Computed values

formula  functional  remark  result
one Ta atom on free-standing monolayer GaS with one S vacancy in the upper face  r2SCAN+rVV10  not checked against measurements; the top is a crossing of two electronic states; a trap on the path costs more to leave; from below, a trap on the path costs more to leave; assumes that the spin changes freely  permeation barrier through the sheet from the upper side, relative to the adsorption site where the atom lands 2.51 eV
single Nb atom on S-deficient freestanding monolayer 1H-NbS$_2$, one S atom removed from the top surface  r2SCAN+rVV10 on rev-vdW-DF2 geometries  not checked against measurements; a trap on the path costs more to leave; noisy, as this method makes the sheet falsely magnetic  permeation barrier through the sheet from the upper side, relative to the adsorption site where the atom lands 1.54 eV; out-of-plane diffusion barrier across the sheet from the bottom side, from the landing site 1.86 eV